Simulation summary

Q: What does PBEsol give for hexagonal LiYbPb (#187)?
A: The energy of formation is -0.5 eV/atom.

Task: estimate the MACE-MPA-0 (machine-learned potential) result for monoclinic Fe₅Ga (#12).
Answer: energy of formation -0.1 eV/atom